At the r²SCAN level, AlIr4Sc3 (Pmmm, #47) shows a Sc 3d electron count per atom (filled states) of 1.9, a mean energy of the filled scandium 3d states measured from the Fermi level of -3.29 eV, an Ir 5d electron count per atom (filled states) of 8.1, a mean energy of the filled iridium 5d states measured from the Fermi level of -3.35 eV, an Al 3p electron count per atom (filled states) of 2.3 and a mean energy of the filled aluminum 3p states measured from the Fermi level of -4.42 eV. At the r²SCAN level, Ti3Sc (P6_3/mmc, #194) (remark: metallic, and in good metals electrons carry most of the heat) shows a Pugh's ratio B/G of 1.96, a longitudinal speed of sound of 5.97 km s⁻¹, a transverse wave speed cT of 3.29 km s⁻¹, a Debye sound velocity vD of 3.66 km s⁻¹, a T_Debye of 410 K and a κ_min of 0.99 W m⁻¹ K⁻¹. At the r²SCAN level, PtIrGe2 (Pmc2_1, #26) shows an average Bader charge of Ir of -0.63 e, an average Bader charge of Pt of -0.64 e and an average Bader charge of Ge of 0.63 e. At the r²SCAN level, SrAlSbO5 (C2/c) shows a first-neighbor distance r(Al–O) of 1.77 Å, a first-neighbor distance r(Sb–O) of 1.95 Å and a first-neighbor distance r(Sr–O) of 2.42 Å.